Compound; System; Method; Cl-Cl distance at the transition state (a bond that the reaction breaks) [Å]
H/Ge(110) at a coverage of one H on every top-layer Ge atom; etch step Cl2(g) → Cl (on a further Ge) + Cl (on the site's own Ge and its neighbour Ge), with the surface's Ge-Ge and Ge-Ge (the named bond) parted (the first reaction of Cl2 near the Ge-Ge chain bond of (*Ge)(*GeH)2GeCl), 1.36 nm² cell; r2SCAN+rVV10; 2.34